DFT results

DFT (r2SCAN) predicts that the 13 non-hydroxyl O atoms (those within 4 Å of the defect) at interstitial H (charge +1; as a hydroxyl; nearest metals Zn at 2.4 Å, In at 2.6 Å, Ga at 2.6 Å, In at 2.8 Å and In at 2.9 Å) in amorphous InGaZnO$_4$ cooled from the melt at 270 K/ps (remark: not checked against measurements; a learned potential made the glass; without the cell's charged background, about 0.2 eV higher per unit of positive charge) has a mean initial-state O 1s binding-energy shift (relative to the same atoms without the defect) of 0.12 eV.